- triclinic C8H26Al2N4 [P-1], pressurized to 1.5 GPa: vdW-DF electron effective mass m* 1.13 m₀
- rhombohedral Ca2InO6Sb [R3]: revTPSS electron effective mass m* 0.38 m₀
- rhombohedral BiLuO3 [R3c]: TASK electron effective mass m* 0.72 m₀
- tetragonal CHN [I4mm], pressurized to 4 GPa: rev-vdW-DF2 electron effective mass m* 1.10 m₀
- rhombohedral CdCr2GeO6 [R3]: WC electron effective mass m* 1.41 m₀
- ZnCoC4N4Se4 [I-4]: GGA-PBEsol (remark: doubtful) electron effective mass m* 3.16 m₀
- double perovskite CoNbO6Sr2 [Fm-3m]: LDA (VWN) (remark: doubtful) electron effective mass m* 0.46 m₀
- trigonal ordered Hg0.375Cd0.625S0.875Se0.125 [P3m1], cell parameters taken from Hg3Zn5S7Se: r²SCAN electron effective mass m* 0.11 m₀
- tetragonal Ba2O6SnTi [P4/mmm], shear strain of +5.4% between the [001] and [110] directions: PBEsol+U electron effective mass m* 0.40 m₀
- Ag3PS4 [Pmn21]: GGA-PBEsol electron effective mass m* 0.20 m₀
- orthorhombic ordered Rb0.25K0.75I [Cmmm]: vdW-DF3-opt1 electron effective mass m* 0.31 m₀
- orthorhombic Al2GaIn3Sb6 [C222]: AM05 (remark: doubtful: the gap is so narrow that the bands may be inverted) electron effective mass m* 0.02 m₀
- rhombohedral La2O6SnSr [R-3], cell parameters taken from CaLa2SnO6: SG4 electron effective mass m* 0.55 m₀
- rhombohedral ordered Ba0.5Sr0.5TiO3 [R3m]: HSE electron effective mass m* 0.77 m₀
- monoclinic AlMg2NaS3Se [Cm], ε_biax = +2% in the (010) plane, all other strains zero: HSE electron effective mass m* 0.26 m₀
- AuS2Cl [C2221], +0.5% uniaxial strain along [100]: TASK electron effective mass m* 0.70 m₀
- monoclinic Al6AsP5 [Cm], ε_[001] = +1%, uniaxial: r²SCAN electron effective mass m* 0.32 m₀
- triclinic ordered Sr0.5Ca0.5Ti2O5 [P1], -1% biaxial strain parallel to (100): GGA-PBEsol electron effective mass m* 1.19 m₀
- trigonal MgS4Se2Zn5 [P3m1], pressurized to 3 GPa: AK13 electron effective mass m* 0.31 m₀
- rhombohedral AlLaSe3 [R-3c]: MS1 electron effective mass m* 0.74 m₀
- tetragonal Ba2FO3Tl [P4/nmm]: r²SCAN electron effective mass m* 0.32 m₀
- I2Mg, two-dimensional (2D) nanosheet: GGA-PBEsol electron effective mass m* 0.38 m₀
- orthorhombic CCl3F [Pnma], pressurized to 6 GPa: DFT-LDA (remark: doubtful) electron effective mass m* 3.43 m₀
- orthorhombic Li2SiSrTe4 [I222]: SOGGA electron effective mass m* 0.30 m₀